Simulation summary

At the r²SCAN+rVV10 level, elpasolite Cs2NaTbCl6 shows a highest phonon frequency of 305 cm-1, a mean phonon frequency of 122 cm-1, a Debye temperature of the mean phonon frequency of 234 K, a widest phonon gap of 49 cm-1, a zero point energy of 22.7 meV/atom and an isochoric specific heat at 298 K of 0.363 J/(g K).

According to r2SCAN, Ag6BiF12 (space group P-1) (remark: may be too low, without LO-TO splitting) has a highest phonon frequency of 448 cm-1.

According to r2SCAN, monoclinic IrPTe (space group P21/c) has a highest phonon frequency of 427 cm-1, a mean phonon frequency of 223 cm-1, a Debye temperature of the mean phonon frequency of 428 K, a widest phonon gap of 103 cm-1, a zero point energy of 41.5 meV/atom and an isochoric specific heat at 298 K of 0.191 J/(g K).

At the r2SCAN level, Co6GaAl5 (space group Cmmm) shows a highest phonon frequency of 423 cm-1, a mean phonon frequency of 268 cm-1, a Debye temperature of the mean phonon frequency of 514 K, a widest phonon gap of 19 cm-1, a zero point energy of 49.9 meV/atom and an isochoric specific heat at 298 K of 0.463 J/(g K).

According to r2SCAN, GeAs2O7 (space group P-1) has a highest phonon frequency of 999 cm-1, a mean phonon frequency of 442 cm-1, a Debye temperature of the mean phonon frequency of 848 K, a widest phonon gap of 140 cm-1, a zero point energy of 82.2 meV/atom and an isochoric specific heat at 298 K of 0.513 J/(g K).

According to r2SCAN, cubic Ca6GeO8 (space group Fm-3m) has a highest phonon frequency of 597 cm-1, a highest longitudinal phonon frequency at gamma of 597 cm-1, a mean phonon frequency of 321 cm-1, a Debye temperature of the mean phonon frequency of 615 K, a widest phonon gap of 0 cm-1 and a zero point energy of 59.6 meV/atom.

According to r²SCAN+U, VWO4 (space group P-1) has a highest phonon frequency of 822 cm-1, a highest longitudinal phonon frequency at gamma of 813 cm-1, a mean phonon frequency of 385 cm-1, a Debye temperature of the mean phonon frequency of 738 K, a widest phonon gap of 0 cm-1 and a zero point energy of 71.6 meV/atom.

According to r²SCAN+rVV10, orthorhombic LaScSe3 (space group Pnma) (remark: may be too low, without LO-TO splitting) has a highest phonon frequency of 318 cm-1.

According to r2SCAN, BaPr2ZnS5 (space group I4/mcm) has a highest phonon frequency of 396 cm-1, a highest longitudinal phonon frequency at gamma of 396 cm-1, a mean phonon frequency of 167 cm-1, a Debye temperature of the mean phonon frequency of 321 K, a widest phonon gap of 54 cm-1 and a zero point energy of 31.1 meV/atom.

At the r2SCAN level, rhombohedral LiSr3NbO6 (space group R-3c) shows a highest phonon frequency of 733 cm-1, a mean phonon frequency of 283 cm-1, a Debye temperature of the mean phonon frequency of 543 K, a widest phonon gap of 40 cm-1, a zero point energy of 52.6 meV/atom and an isochoric specific heat at 298 K of 0.498 J/(g K).

According to r2SCAN, monoclinic NiPtSi2 (space group P21/m) has a highest phonon frequency of 431 cm-1, a mean phonon frequency of 230 cm-1, a Debye temperature of the mean phonon frequency of 441 K, a widest phonon gap of 0 cm-1, a zero point energy of 42.7 meV/atom and an isochoric specific heat at 298 K of 0.286 J/(g K).

According to r²SCAN+rVV10, C8H18Cl4Si2 (space group P-1) has a highest phonon frequency of 3103 cm-1, a highest longitudinal phonon frequency at gamma of 3103 cm-1, a mean phonon frequency of 1152 cm-1, a Debye temperature of the mean phonon frequency of 2210 K, a widest phonon gap of 1491 cm-1 and a zero point energy of 214.3 meV/atom.